Computed values

DFT-PBEsol predicts that rhombohedral Al₂NP in R3̄m, rhombohedral has a Θ_D (elastic) of 585.4 K.

DFT-PBEsol predicts that the rhombohedral FePd (112̄0) surface in R3̄m, rhombohedral (d_slab = 8.1 Å) (remark: doubtful: it includes the strain energy of another functional's geometry) has a surface energy γ of 2.19 J m⁻².

SevenNet-0 (machine-learned potential) gives monoclinic RuPt₃Ni₂ in C2/m, monoclinic a volume of 13.8 Å³ per atom.

DFT-PBEsol predicts that the cubic ZrOSe (001) surface in P2₁3, cubic (d_slab = 8.7 Å) has an E_vac − E_CBM of 3.18 eV.

r2SCAN+SOC gives the orthorhombic Hf₃CN₂ (001) surface in Immm, orthorhombic (d_slab = 19.3 Å) a work function φ of 2.75 eV.

DFT-PBE gives rhombohedral ordered NiGe₀.₂₅Si₀.₇₅ in R3, rhombohedral a near-Fermi-level density of states (DOS, window half-width ≈ 0.4 eV) of 0.384 states/eV per atom.

DFT-PBE gives the rhombohedral InAlSbBi (112̄0) surface in R3m, rhombohedral (d_slab = 6.9 Å) a mean nearest-neighbour distance of 2.760 Å, a slab thickness d between the centres of the outermost atoms of 5.228 Å and a smallest interatomic separation of 2.678 Å.

DFT (LDA) gives a (110) film of AlAs (about 12 Å thick, with Sb for the outermost As) a computed minimum vertical band gap of 0.988 eV.

DFT-PBEsol gives the (10-10) surface of TaN in P-62m (12.0 Å film) a mean nearest-neighbour distance of 2.076 Å, a slab thickness d between the centres of the outermost atoms of 10.13 Å and a smallest interatomic separation of 2.039 Å.

DFT (LDA) gives a sheet of Ge2BiSb3Te8 in Pm (1 layer) (remark: doubtful: it includes the strain energy of another functional's geometry) an E_form of -0.05 eV per atom.

MACE-MPA-0 (machine-learned potential) gives orthorhombic Ti₂CoNiSi₂ in Pmn2₁, orthorhombic a B_0 of 175 GPa.

PET-OMat-S (machine-learned potential) predicts that orthorhombic CsSrBr₃ in Pnma, orthorhombic has a volume of 42.4 Å³ per atom.